First-principles data

zirconium tetrabromide (P2/c)
functional: GLLB-SC
remark: doubtful
hole conductivity effective mass (directional harmonic mean): 1.290 m_e

Fe₃Co₁₀Mn intermetallic (P3m1)
functional: DFT (PBEsol)
mass per unit volume: 9.247 g cm⁻³
mean nearest-neighbour distance: 2.425 Å
unit cell dimension a: 2.450 Å
lattice parameter c: 28.04 Å
average distance from the Mn site to its 12 nearest neighbors: 2.418 Å

LiCo₄PBi₂ (P4/mmm)
functional: WC
calculated energy gap: 0.0 eV

magnesium chloride (Pmma)
functional: GW (G₀W₀@PBE)
calculated energy gap: 7.1 eV
expt.: MgCl2 (R-3m): band gap 9.2 eV